DFT results

r²SCAN predicts that Rb₂KTlI₄ (P2/m) (+2.4% [100] uniaxial strain, lateral dimensions fixed) has a mean distance to the nearest neighbour of 3.606 Å, a shortest distance from Tl to its first shell of neighbours of 3.576 Å and a longest distance from Tl to its first shell of neighbours of 3.614 Å.